We ran r²SCAN+rVV10 shifted to the HSE06 gap on C4H24B2MgN4 in P21212, #18 and found that its direct-transition absorption onset at α = 1 × 10⁴ cm⁻¹ is 7.75 eV, its calculated energy difference ΔE (absorption onset minus band gap) is 0.14 eV, its direct-transition absorption onset at α = 10 × 10⁴ cm⁻¹ is 8.02 eV, its direct-transition absorption coefficient α(589 nm) is 0.00 per μm and its limiting efficiency of a 0.5-micrometre-thick solar cell based on the direct absorption spectrum is 0.0 %.

We ran r²SCAN shifted to the HSE06 gap on BaCu(TeO3)2 in C2/c, #15 and found that its direct-transition absorption onset at α = 1 × 10⁴ cm⁻¹ is 3.92 eV, its calculated energy difference ΔE (absorption onset minus band gap) is 0.00 eV, its direct-transition absorption onset at α = 10 × 10⁴ cm⁻¹ is 3.94 eV, its direct-transition absorption coefficient α(589 nm) is 0.00 per μm and its limiting efficiency of a 0.5-micrometre-thick solar cell based on the direct absorption spectrum is 0.1 %.

We ran r²SCAN shifted to the HSE06 gap on BiCrO4F in C2/m, #12 and found that its direct-transition absorption onset at α = 1 × 10⁴ cm⁻¹ is 3.60 eV, its calculated energy difference ΔE (absorption onset minus band gap) is 0.24 eV, its direct-transition absorption onset at α = 10 × 10⁴ cm⁻¹ is 3.68 eV, its direct-transition absorption coefficient α(589 nm) is 0.00 per μm and its limiting efficiency of a 0.5-micrometre-thick solar cell based on the direct absorption spectrum is 0.8 %.

We ran r²SCAN+rVV10 shifted to the HSE06 gap on (H3O)(HF)3F in P-1 and found that its direct-transition absorption onset at α = 1 × 10⁴ cm⁻¹ is 10.10 eV, its calculated energy difference ΔE (absorption onset minus band gap) is 0.28 eV, its direct-transition absorption onset at α = 10 × 10⁴ cm⁻¹ is 10.63 eV, its direct-transition absorption coefficient α(589 nm) is 0.00 per μm and its limiting efficiency of a 0.5-micrometre-thick solar cell based on the direct absorption spectrum is 0.0 %.

We ran r²SCAN shifted to the HSE06 gap on Sr3PrRhO6 in R-3c (remark: 4f levels left out) and found that its direct-transition absorption onset at α = 1 × 10⁴ cm⁻¹ is 3.92 eV, its calculated energy difference ΔE (absorption onset minus band gap) is 0.12 eV, its direct-transition absorption onset at α = 10 × 10⁴ cm⁻¹ is 4.19 eV, its direct-transition absorption coefficient α(589 nm) is 0.00 per μm and its limiting efficiency of a 0.5-micrometre-thick solar cell based on the direct absorption spectrum is 0.1 %.

When TlNpO4 in C2/c, #15 is calculated with r²SCAN shifted to the HSE06 gap+SOC, the direct-transition absorption onset at α = 1 × 10⁴ cm⁻¹ is 2.80 eV, the calculated energy difference ΔE (absorption onset minus band gap) is 0.06 eV, the direct-transition absorption onset at α = 10 × 10⁴ cm⁻¹ is 3.31 eV, the direct-transition absorption coefficient α(589 nm) is 0.00 per μm and the limiting efficiency of a 0.5-micrometre-thick solar cell based on the direct absorption spectrum is 6.9 %.

When CaMn2O4 in Fddd, #70 is calculated with r²SCAN+U shifted to the HSE06 gap, the direct-transition absorption onset at α = 1 × 10⁴ cm⁻¹ is 3.99 eV, the calculated energy difference ΔE (absorption onset minus band gap) is 0.40 eV, the direct-transition absorption onset at α = 10 × 10⁴ cm⁻¹ is 4.83 eV, the direct-transition absorption coefficient α(589 nm) is 0.00 per μm and the limiting efficiency of a 0.5-micrometre-thick solar cell based on the direct absorption spectrum is 0.1 %.

When K3AgMnCl6 in R-3c, #167 is calculated with r²SCAN+U+rVV10 shifted to the HSE06 gap, the direct-transition absorption onset at α = 1 × 10⁴ cm⁻¹ is 5.60 eV, the calculated energy difference ΔE (absorption onset minus band gap) is 0.74 eV, the direct-transition absorption onset at α = 10 × 10⁴ cm⁻¹ is 6.46 eV, the direct-transition absorption coefficient α(589 nm) is 0.00 per μm and the limiting efficiency of a 0.5-micrometre-thick solar cell based on the direct absorption spectrum is 0.0 %.

When Ba3CaF8 in I4/mmm, #139 is calculated with r²SCAN shifted to the HSE06 gap, the direct-transition absorption onset at α = 1 × 10⁴ cm⁻¹ is 8.78 eV, the calculated energy difference ΔE (absorption onset minus band gap) is 0.27 eV, the direct-transition absorption onset at α = 10 × 10⁴ cm⁻¹ is 9.74 eV, the direct-transition absorption coefficient α(589 nm) is 0.00 per μm and the limiting efficiency of a 0.5-micrometre-thick solar cell based on the direct absorption spectrum is 0.0 %.

When KNaV4O9·2H2O in C2/c, #15 is calculated with r²SCAN+U shifted to the HSE06 gap, the direct-transition absorption onset at α = 1 × 10⁴ cm⁻¹ is 4.14 eV, the calculated energy difference ΔE (absorption onset minus band gap) is 0.33 eV, the direct-transition absorption onset at α = 10 × 10⁴ cm⁻¹ is 6.47 eV, the direct-transition absorption coefficient α(589 nm) is 0.00 per μm and the limiting efficiency of a 0.5-micrometre-thick solar cell based on the direct absorption spectrum is 0.1 %.

When Cm2O2Se in P-3m1, #164 is calculated with r²SCAN shifted to the HSE06 gap, the direct-transition absorption onset at α = 1 × 10⁴ cm⁻¹ is 3.46 eV, the calculated energy difference ΔE (absorption onset minus band gap) is 0.57 eV, the direct-transition absorption onset at α = 10 × 10⁴ cm⁻¹ is 3.96 eV, the direct-transition absorption coefficient α(589 nm) is 0.00 per μm and the limiting efficiency of a 0.5-micrometre-thick solar cell based on the direct absorption spectrum is 1.9 %.

When Dy2O2(CN2) in P-3m1, #164 is calculated with r²SCAN shifted to the HSE06 gap (remark: 4f levels left out), the direct-transition absorption onset at α = 1 × 10⁴ cm⁻¹ is 5.97 eV, the calculated energy difference ΔE (absorption onset minus band gap) is 0.79 eV, the direct-transition absorption onset at α = 10 × 10⁴ cm⁻¹ is 6.32 eV, the direct-transition absorption coefficient α(589 nm) is 0.00 per μm and the limiting efficiency of a 0.5-micrometre-thick solar cell based on the direct absorption spectrum is 0.0 %.

When C7H6MnN4O2 in P21/c, #14 is calculated with r²SCAN+rVV10 shifted to the HSE06 gap, the direct-transition absorption onset at α = 1 × 10⁴ cm⁻¹ is 3.62 eV, the calculated energy difference ΔE (absorption onset minus band gap) is 0.09 eV, the direct-transition absorption onset at α = 10 × 10⁴ cm⁻¹ is 3.67 eV, the direct-transition absorption coefficient α(589 nm) is 0.00 per μm and the limiting efficiency of a 0.5-micrometre-thick solar cell based on the direct absorption spectrum is 0.8 %.

We ran r²SCAN shifted to the HSE06 gap on LiSi2N3 in Cmc21, #36 and found that its direct-transition absorption onset at α = 1 × 10⁴ cm⁻¹ is 6.97 eV, its calculated energy difference ΔE (absorption onset minus band gap) is 0.47 eV, its direct-transition absorption onset at α = 10 × 10⁴ cm⁻¹ is 7.15 eV, its direct-transition absorption coefficient α(589 nm) is 0.00 per μm and its limiting efficiency of a 0.5-micrometre-thick solar cell based on the direct absorption spectrum is 0.0 %.

We ran r²SCAN shifted to the HSE06 gap on Sr2TcO4 in I4/mmm, #139 and found that its direct-transition absorption onset at α = 1 × 10⁴ cm⁻¹ is 3.37 eV, its calculated energy difference ΔE (absorption onset minus band gap) is 0.57 eV, its direct-transition absorption onset at α = 10 × 10⁴ cm⁻¹ is 3.45 eV, its direct-transition absorption coefficient α(589 nm) is 0.00 per μm and its limiting efficiency of a 0.5-micrometre-thick solar cell based on the direct absorption spectrum is 1.6 %.

We ran r²SCAN+rVV10 shifted to the HSE06 gap on C5H9N5S in P21/c and found that its direct-transition absorption onset at α = 1 × 10⁴ cm⁻¹ is 4.51 eV, its calculated energy difference ΔE (absorption onset minus band gap) is 0.05 eV, its direct-transition absorption onset at α = 10 × 10⁴ cm⁻¹ is 4.63 eV, its direct-transition absorption coefficient α(589 nm) is 0.00 per μm and its limiting efficiency of a 0.5-micrometre-thick solar cell based on the direct absorption spectrum is 0.0 %.